{"compound": "trigonal ordered In₀.₅Al₀.₅N", "space_group": "P3m1, no. 156", "system": "-1% uniaxial strain along [0001]", "method": "PBE", "⟨ε_⊥⟩ [%]": 0.253}
{"compound": "rhombohedral HfZrGeN", "space_group": "R3m, no. 160", "system": "+1.5% uniaxial strain along [0001]", "method": "PBEsol", "⟨ε_⊥⟩ [%]": -0.585}